{"compound": "orthorhombic GaYSi", "space_group": "Imma", "method": "r²SCAN", "nearest neighbours (Si–Si) [Å]": 2.35, "nearest neighbours (Ga–Si) [Å]": 2.37, "nearest neighbours (Y–Si) [Å]": 3.06}
{"compound": "tetragonal Zn₂BaSi₂", "space_group": "I4/mmm", "method": "r²SCAN", "volume [Å³ per atom]": 20}
{"compound": "RbMgMoF6", "space_group": "Imma", "method": "r2SCAN+U shifted to the HSE06 gap", "refractive index at long wavelengths": 1.47, "electronic permittivity": 2.18, "refractive index at 589 nm": 1.49, "birefringence at long wavelengths": 0.016, "birefringence at 589 nm": 0.017, "Abbe number": 63}
{"compound": "orthorhombic Au₂Y₇Se₂", "space_group": "Imm2", "method": "r²SCAN", "elastic constant (C44) [GPa]": 28.3, "elastic constant (C55) [GPa]": 38.4, "elastic constant (C66) [GPa]": 48.2}